Formula  Space group  Functional  Result
trigonal PbSiO4  P3121, No. 152  r2SCAN with the gap of HSE06, with independent particles  highest principal long-wave refractive index 1.91; energy of the single oscillator that stands for its dispersion 7.3 eV
orthorhombic Mo3Mn3B4  Amm2, No. 38  r²SCAN  bulk modulus 250 GPa